{"formula": "bare W(110) surface", "case": "surface W atom (bonded to 10 W, and to C of the adsorbate; level with the adsorbate-free surface's top heavy atom) beside reacted SiMe2(NMe2)2 (split into C5H15N2Si (on W) and CH3 (on W)), 0.88 nm⁻² coverage", "xc": "r2SCAN on r2SCAN+rVV10 geometries", "remark": "other products may be lower", "W Bader charge (ground state) [e]": 0.23, "Bader atomic charge q(W) in the core-hole final state, hole charge counted [e]": -0.36}